monoclinic ZrO2 [P2_1/c, monoclinic], Ga dopant on a Zr site (Ga_Zr), charge -1 | r²SCAN | distance between Ga and its 4th closest O neighbour 2.07 Å | bond-stretching force constant k between Ga and its 4th closest O atom 0.2 eV/Å² | distance between Ga and its 5th closest O neighbour 2.11 Å | bond-stretching force constant k between Ga and its 5th closest O atom -0.3 eV/Å² | distance between Ga and its 6th closest O neighbour 2.21 Å | bond-stretching force constant k between Ga and its 6th closest O atom -2.1 eV/Å²